Simulation summary

Be at the Zr position (BeZr) in monoclinic zirconia (charge -1, spin 1/2, about C1 symmetry, nucleus: Zr with 7 O at 2.03 to 2.29 Å, 4.25 Å from the atom with the most spin) was studied in r2SCAN on HSE06 geometries (remark: this charge is never the stable one; the isotropic part lacks core polarization; in a test radical the isotropic part was over 25% off the all-electron value), where its axial ⁹¹Zr hyperfine coupling b (A∥ = a + 2b) equals -5.97 MHz.